Calculated properties

compound & space group & theory & theoretical density [g/cm3] & crystal binding energy relative to isolated atoms [eV atom⁻¹] & total DOS at the Fermi energy [per eV per atom] \\
\hline
Ge$_{2}$SiP$_{4}$ & No. 121 & r2SCAN+rVV10 & 3.55 & 3.92 & 0.013 \\